Simulation summary

* silicon (100) surface in the 2×1 reconstruction with one hydrogen atom bonded to each dimer atom, surface Si atom (bonded to 3 Si, and to Hf of the adsorbate; level with the adsorbate-free surface's top heavy atom) beside the adsorbed product of the step Si-H* + HfCl4 → Si-HfCl3* + HCl, coverage 0.85 per nm²: r2SCAN+rVV10 (remark: the product may have lower forms) Si-Si bond length (min) 2.37 Å, maximum Si–Si bond length 2.42 Å, interatomic distance of the Si-Hf bond (substrate to adsorbate) 2.65 Å